Simulation summary

1. monoclinic PtAuMgAg (space group P2/m, No. 10): r2SCAN PtAuAg2–PtAuMg2 mixing energy (R-3m endmembers as reference) -47.26 meV atom⁻¹